1. ordered RbI0.25Br0.75 (I4/mmm): r2SCAN + spin-orbit coupling spin splitting of the valence band 0.00 meV, valence-band linear Rashba/Dresselhaus spin-splitting coefficient 0.00 eV Å, conduction band spin-splitting energy 0.00 meV, CB spin-splitting coefficient α 0.00 eV Å
2. Bi2CaO10P2 (Fdd2): r2SCAN shifted to the HSE06 gap + spin-orbit coupling calculated optical absorption onset relative to E_g 0.03 eV, direct absorption onset at α = 10 μm⁻¹ 3.13 eV, absorption coefficient at 589 nm from direct transitions 0.00 per μm, photovoltaic efficiency limit of a 0.5 μm film from direct optical transitions 8.4 %